Simulation summary

SrPd2Ag3 (space group P6/mmm), (21-31) facet
functional: r²SCAN
surface energy: 1.06 J/m²

Sc2GeO5 (space group C2/c), (023) surface
functional: r²SCAN
surface energy: 1.17 J/m²

alpha-Ta5Si3, (211) facet
functional: r²SCAN
work function: 4.34 eV

Sc2SiS (space group I41/amd)
functional: HSE06
magnetic moment: 0.00 μB per atom